First-principles data

[PBEsol] SrIn2As2 [P63/mmc], (11-20) surface, 8.6 Å film (remark: doubtful: it includes the strain energy of another functional's geometry): surface formation energy = 0.69 J m⁻²